First-principles data

According to r2SCAN+U, a (010) slab of SrFe3(PO4)3 [Imma] (terminated by half a layer of O over half a layer of SrPO2, half a layer of O and FeO2) has an outer atoms move out from slab middle (O) of -0.23 Å.
According to DFT-r2SCAN, a (121) slab of La3Au4Ge4 [Immm] (terminated by Au over Ge) has an outer atoms move out from slab middle (Au) of -0.20 Å.
According to r2SCAN+rVV10, a (101) slab of TlSe-type indium monotelluride (terminated by Te over 2 In) has an outer atoms move out from slab middle (Te) of 0.35 Å.
At the DFT-r2SCAN level, a (010) slab of YAu [Cmcm] (terminated by Y over Au) shows an outer atoms move out from slab middle (Y) of -0.09 Å.
According to DFT-r2SCAN, the (110) surface of L12 TiPt3 [Pm-3m] (ending in half a plane of TiPt over 2 Pt) has an outer atoms move out from slab middle (Ti) of -0.28 Å and an outer atoms move out from slab middle (Pt) of -0.12 Å.
At the DFT-r2SCAN level, the (110) surface of MgZr2O5 [Cmcm] (ending in 2 O over O) shows an outer atoms move out from slab middle (O) of -0.09 Å.
At the DFT-r2SCAN level, a (101) slab of chalcopyrite MgSnP2 (terminated by half a layer of P over Mg, P and Sn) shows an outer atoms move out from slab middle (P) of -0.40 Å.
At the DFT-r2SCAN level, a (100) slab of YMg2Co [P-1] (terminated by Mg over Y) shows an outer atoms move out from slab middle (Mg) of -0.14 Å.
At the DFT-r2SCAN level, a (100) slab of rock-salt thorium monocarbide [Fm-3m] (terminated by ThC over ThC) shows an outer atoms move out from slab middle (Th) of -0.05 Å and an outer atoms move out from slab middle (C) of -0.19 Å.
According to DFT-r2SCAN, a (001) slab of MgH2Se2O8 [P2_1/c] (terminated by O over H, O (out of SeO), Se (out of SeO), O and O) has an outer atoms move out from slab middle (O) of -0.14 Å.
According to DFT-r2SCAN, a (131) slab of Y5ZrN6 [C2/m] (terminated by N over Y5ZrN4) has an outer atoms move out from slab middle (N) of -0.12 Å.
At the r2SCAN+rVV10 level, a (001) slab of BaSb2 [P2_1/m] (terminated by Sb over Ba) shows an outer atoms move out from slab middle (Sb) of -0.47 Å.
At the DFT-r2SCAN level, the (101) surface of Y5ScMg4 [P4/mmm] (ending in 0.5 Mg (out of YMg) over YMg0.5 (out of YMg), YMg and YSc) shows an outer atoms move out from slab middle (Mg) of 0.03 Å.
At the DFT-r2SCAN level, a (001) slab of NbIrSi [Pnma] (terminated by Nb over Si) shows an outer atoms move out from slab middle (Nb) of -0.18 Å.
According to r2SCAN+rVV10, a (10-11) slab of Tb5Sb3 [P6_3/mcm] (terminated by half a layer of Tb over Sb) has an outer atoms move out from slab middle (Tb) of -0.31 Å.
At the DFT-r2SCAN level, a (100) slab of Tm6Ni2Ga [Immm] (terminated by Tm over Tm and Tm2Ni2Ga) shows an outer atoms move out from slab middle (Tm) of -0.42 Å.
At the DFT-r2SCAN level, a (110) slab of half-Heusler lithium zinc nitride (terminated by LiZnN over LiZnN) shows an outer atoms move out from slab middle (Li) of 0.36 Å, an outer atoms move out from slab middle (Zn) of -0.22 Å and an outer atoms move out from slab middle (N) of -0.03 Å.
At the DFT-r2SCAN level, the (001) surface of AgSc(SO4)2 [C2/m] (ending in half a plane of Ag over O) shows an outer atoms move out from slab middle (Ag) of -0.31 Å.
According to r2SCAN+rVV10, the (10-10) surface of α-MnTe [P63/mmc] (ending in Te over 2 Mn) has an outer atoms move out from slab middle (Te) of 0.05 Å.
According to DFT-r2SCAN, a (110) slab of SmPt4In [F-43m] (terminated by half a layer of Pt over SmPt2In) has an outer atoms move out from slab middle (Pt) of -0.15 Å.
According to DFT-r2SCAN, a (001) slab of BaSc4Si5O17 [P2_1/m] (terminated by 2 O over Ba (out of BaO2), 2 O, 2 Si, Sc2O2, 2 O, 2 O (out of BaO2) and Si) has an outer atoms move out from slab middle (O) of -0.11 Å.
According to r2SCAN+rVV10, the (001) surface of Er(OH)2Cl [P21/m] (ending in Cl over H) has an outer atoms move out from slab middle (Cl) of -0.06 Å.
According to r2SCAN+U, the (010) surface of NaMnF4 [P21/c] (ending in F over F and NaMn) has an outer atoms move out from slab middle (F) of 0.00 Å.
According to r2SCAN+U, a (10-10) slab of ZnMnSnF6 [P-31c] (terminated by Zn (out of ZnMn) over half a layer of F, half a layer of F, Mn (out of ZnMn) and Sn2F4) has an outer atoms move out from slab middle (Zn) of -0.44 Å.